DFT results

Crystal  Symmetry  Case  Functional  Remark  Result  measured
B3 ZnO  -  under biaxial strain of +2% in the (111) plane, other dimensions fixed  RPBE  -  energy relative to the unstrained structure 8.154 meV per atom; average in-plane stress (tensile positive) 5.068 GPa  -
bismuth tungsten oxide (Bi<sub>2</sub>WO<sub>6</sub>)  No. 64  -  rSCAN  doubtful  electron effective mass m* 0.36 m0  -
indium gallium aluminum nitride (InGaAlN<sub>3</sub>)  No. 44  -  DFT-PBE  -  volumetric mass density 6.676 g/cm³; nearest-neighbor distance averaged over all atoms 2.088 Å; unit-cell edge length a 3.068 Å; b 4.410 Å; lattice parameter c 9.320 Å; In-site bond length averaged over the 6 nearest neighbours 2.269 Å  -
VGaCGe  No. 160  -  DFT-PBEsol  doubtful  average volume per atom 15.1 Å³/atom  -
sodium tantalum bismuth oxide (Na<sub>2</sub>TaBiO<sub>6</sub>)  No. 123  -  DFT-PBEsol  without LO-TO splitting  top zone-centre optical mode 753 1/cm  -
ScGe<sub>2</sub>SbTe<sub>5</sub>  No. 156  -  r2SCANh  -  theoretical bandgap 0.71 eV  -
manganese aluminum gallium carbide (Mn<sub>6</sub>AlGaC<sub>2</sub>)  No. 225  AFM, alternating (111) planes  DFT-r2SCAN  -  magnetic moment per atom 0.00 μB per atom  -
Mg2HfSiO6  R3  -  DFT (LDA)  doubtful: it includes the strain energy of another functional's geometry  enthalpy of formation -3.25 eV per atom  -
copper zinc hafnium oxide (Cu<sub>2</sub>ZnHfO<sub>4</sub>)  No. 164  -  MACE-MPA-0 (machine-learned potential)  -  elastic stiffness coefficient c<sub>44</sub> 1.51 GPa  -
ZrHfSi<sub>2</sub>O<sub>8</sub>  No. 119  -  GLLB-SC  -  theoretical bandgap 8.32 eV  -
tantalum oxide (Ta<sub>2</sub>O<sub>5</sub>)  No. 8  shear strain of +4.5% between the [100] and [010] directions  TPSS  -  theoretical bandgap 3.26 eV  Ta2O5 (phase not stated): band gap = 4.0 eV (n-type)
Cr<sub>2</sub>SrB<sub>2</sub>O<sub>7</sub>  No. 5  -  PBE+U  -  average volume per atom 15.0 Å³/atom  -
V<sub>3</sub>As<sub>2</sub>Se<sub>3</sub>  No. 189  -  DFT-PBEsol  not the ground state  enthalpy of formation -0.29 eV per atom  -
SnWO5  Pm  -0.5% biaxial strain in the (001) plane  DFT-PBE  doubtful  directional harmonic mean hole mass ⟨1/m<sub>h</sub>*⟩⁻¹ 2.171 m0  -
platinum cobalt silicide (PtCo<sub>3</sub>Si<sub>4</sub>)  No. 38  +0.5% (010) biaxial strain  DFT-PBEsol  -  theoretical bandgap 0.00 eV  -
Os4GeSi3  R3  -  SevenNet-l3i5 (machine-learned potential)  -  lowest optical-branch frequency at the BZ center (negative for an imaginary mode) 85.72 1/cm  -
Tl-Bi compound TlBi  No. 123  -  PBE+D3(BJ)  -  average volume per atom 30.5 Å³/atom  -
Na2NiO2  Immm  -  DFT-PBEsol  -  unit-cell edge length a 2.831 Å; b 4.562 Å; lattice parameter c 9.401 Å; volumetric mass density 3.738 g/cm³; nearest-neighbor distance averaged over all atoms 2.048 Å; minimum first-shell coordination distance d<sub>min</sub> of Ni 1.873 Å  -
zinc-blende CdS  F-43m  -1% uniaxial strain along [001]  GW (G0W0@PBE)  -  theoretical bandgap 1.90 eV  unstrained CdS (sphalerite, F-43m): band gap = 2.42 eV (298 K)
Fe-Ir-Cu compound Fe<sub>2</sub>IrCu<sub>5</sub>  No. 139  at 8 GPa  DFT-PBE  -  average volume per atom 11.9 Å³/atom  -
AsPN2F4  Cm  -  PBE+D3(BJ)  -  electron effective mass m* 0.94 m0  -
Ti2HfCN2  Imm2  -  DFT-PBEsol  -  DOS near E<sub>F</sub> (about ±0.2 eV) 0.361 states/eV per atom  -
Nd2Zn3Tl3  Pmmm  -0.8% biaxial strain in the (010) plane  DFT-PBE  -  maximum first-shell Zn–neighbour separation r<sub>max</sub> 3.381 Å; lattice strain Δd/d<sub>0</sub> of the (010) planes 0.798 %  -
AlB<sub>2</sub>N<sub>3</sub>  No. 187  -  PBE+D3  -  theoretical bandgap 0.00 eV  -